Computed values

With GGA-PBEsol, we obtain for a neutral interstitial oxygen atom in LaGe5 (space group Immm, No. 71) (24-site supercell, μ_Ge at the Ge-rich limit) a defect formation enthalpy ΔHf of -2.06 eV.
Calculations on neutral aluminum on the germanium site in AlScGe (space group P4/nmm, No. 129) (24-atom cell, chemical potentials of the pure elements) with r²SCAN yield a defect formation enthalpy ΔHf of 0.54 eV.
Calculations on a neutral selenium-site vacancy (site 4 of 5) in ZnCd5Se5Te (space group Pmm2, No. 25) (24-atom cell, chemical potentials of the pure elements) with MACE-MPA-0 (machine-learned potential) yield a defect formation enthalpy ΔHf of 2.56 eV.
With BEEF-vdW, we obtain for a neutral interstitial hydrogen atom in Mo2WNb (space group P4/mmm, No. 123) (32-atom cell, chemical potentials of the pure elements) (remark: doubtful: it includes the strain energy of another functional's geometry) a defect formation enthalpy ΔHf of 0.59 eV.
Calculations on a neutral chromium-site vacancy in RhIr2Cr (space group I4/mmm, No. 139) (32-atom cell, chemical potentials of the pure elements) with r²SCAN yield a defect formation enthalpy ΔHf of 2.48 eV.
With HSE, we obtain for a neutral indium-site vacancy (site 2 of 3) in GaIn3ScN5 (space group R3m, No. 160) (30-atom cell, chemical potentials of the pure elements) (remark: doubtful: it includes the strain energy of another functional's geometry) a defect formation enthalpy ΔHf of 6.32 eV.
Calculations on neutral molybdenum on the tantalum site in MoNbTaP3 (space group Amm2, No. 38) (30-atom cell, chemical potentials of the pure elements) with GGA-PBEsol yield a defect formation enthalpy ΔHf of 0.64 eV.
With GGA-PBEsol, we obtain for a neutral Ge vacancy (site 2 of 5) in SnGe7 (space group C2/m) (32-atom cell, Ge-rich) a defect formation enthalpy ΔHf of 1.69 eV.
With BEEF-vdW, we obtain for neutral selenium on the tin site (next to 6 S) in Sn2Hf2S7Se (space group Pm, No. 6) (24-atom cell, chemical potentials of the pure elements) (remark: doubtful: it includes the strain energy of another functional's geometry) a defect formation enthalpy ΔHf of 1.97 eV.
With SevenNet-l3i5 (machine-learned potential), we obtain for a neutral zinc-site vacancy (site 2 of 2) in Zn3Rb2O4 (space group C2/c, No. 15) (36-atom cell, chemical potentials of the pure elements) a defect formation enthalpy ΔHf of 4.08 eV.
Calculations on a neutral Ba vacancy in BaTiH4 (space group R-3m) (42-atom cell, from the pure elements) with SevenNet-0 (machine-learned potential) (remark: doubtful: the cells may differ in a second way, such as a distortion that only some of them made, so their differences needn't come from the stated change) yield a defect formation enthalpy ΔHf of -1.67 eV.
With DFT-LDA, we obtain for a neutral manganese-site vacancy in MnCs2Se2 (space group Ibam, No. 72) (30-atom cell, chemical potentials of the pure elements) (remark: not the ground state; doubtful: it includes the strain energy of another functional's geometry) a defect formation enthalpy ΔHf of 0.90 eV.
Calculations on neutral antimony on the indium site (site 1 of 3) in GaIn5P4Sb2 (space group C222, No. 21) (24-atom cell, chemical potentials of the pure elements) with HSE (remark: doubtful: it includes the strain energy of another functional's geometry) yield a defect formation enthalpy ΔHf of 2.14 eV.
Calculations on a neutral magnesium-site vacancy (next to 4 Ga and 5 Mg) in Ga2Mg3Ba (space group P-1, No. 2) (36-atom cell, chemical potentials of the pure elements) with r²SCAN yield a defect formation enthalpy ΔHf of 1.40 eV.
Calculations on neutral ruthenium on the lanthanum site (3-fold site) in RuLa2Ca (space group C2/m, No. 12) (24-atom cell, chemical potentials of the pure elements) with HSE (remark: doubtful: it includes the strain energy of another functional's geometry) yield a defect formation enthalpy ΔHf of 2.15 eV.
With r²SCAN+D4, we obtain for neutral interstitial barium in Au2SrBa4O8 (space group I4/mmm, No. 139) (30-atom cell, chemical potentials of the pure elements) a defect formation enthalpy ΔHf of 0.43 eV.